DFT results

Zr<sub>2</sub>Ir<sub>2</sub>CoNiAl<sub>2</sub> (space group P-4m2)
functional: optB88-vdW
near-Fermi-level density of states (DOS, window half-width ≈ 0.4 eV): 0.586 states/eV per atom
spin polarization P close to the Fermi level: 9.86 %
largest single-site spin moment (m<sub>max</sub>): 1.001 μB

BiSb3SeTe5, sheet
functional: revTPSS
remark: doubtful
E<sub>vac</sub> − E<sub>VBM</sub>: 5.12 eV

Ca<sub>2</sub>Pt<sub>4</sub>NiGe<sub>3</sub> (space group P-4m2), neutral interstitial hydrogen atom (H<sub>i</sub>), pure-element reservoirs, 30-atom supercell
functional: optB88-vdW
remark: doubtful: it includes the strain energy of another functional's geometry
formation enthalpy: 0.07 eV

2H-NbSe2 (space group P63/mmc), P substituting for Se, 1 in 36
functional: BEEF-vdW
remark: doubtful: the cells may differ in a second way, such as a distortion that only some of them made, so their differences needn't come from the stated change
near-Fermi-level density of states (DOS, window half-width ≈ 0.4 eV): 0.626 states/eV per atom

CdMgHgZnS4 (space group C2)
functional: MS0
calculated electronic band gap: 1.78 eV

Hg<sub>3</sub>Se<sub>2</sub>Cl<sub>2</sub> (space group I2<sub>1</sub>3), arsenic at the selenium position (As<sub>Se</sub>), 1 of 8 replaced
functional: PBEsol+D3(BJ)
net spin magnetisation per cell: 1 μB
largest single-site spin moment (m<sub>max</sub>): 0.394 μB

ZnIn<sub>2</sub>SnO<sub>6</sub> (space group R3), neutral native indium interstitial (In<sub>i</sub>), 40-atom supercell
functional: DFT-r2SCAN
maximum host-atom displacement: 1.919 Å

molybdenum mononitride (space group P3m1), chromium at the molybdenum position (Cr<sub>Mo</sub>), 1 of 18 replaced
functional: DFT-r2SCAN
cell parameter a: 2.860 Å
c lattice constant: 2.831 Å
mean dopant-site bond length (CN = 6): 2.202 Å
change in average atomic volume: -0.456 %

CeNi2As2 (space group P4/nmm), neutral Ni vacancy (5-fold site), 30-atom cell
functional: DFT-r2SCAN
remark: doubtful: the cell isn't fully relaxed
near-Fermi-level density of states (DOS, window half-width ≈ 0.4 eV): 0.875 states/eV per atom
net spin magnetisation per cell: 0.030 μB
largest single-site spin moment (m<sub>max</sub>): 0.782 μB

La<sub>2</sub>ZnN<sub>2</sub> (space group I4/mmm), carbon at the nitrogen position (C<sub>N</sub>), 1 of 10 replaced
functional: DFT-PBEsol
ΔE<sub>sub</sub>: 2.51 eV

LaCoAl (space group Pbcm), Pd substituting for Co, 1 in 8
functional: HISS
remark: doubtful: it relaxed to a cell whose proportions differ from the given one's by over 8%
near-Fermi-level density of states (DOS, window half-width ≈ 0.4 eV): 0.338 states/eV per atom

La2Ag3CuAl4 (space group P-4m2), neutral Cu-on-Ag antisite (4-fold site), 40-atom cell, from the pure elements
functional: MS-B86bl
remark: doubtful: it includes the strain energy of another functional's geometry
formation enthalpy: 0.04 eV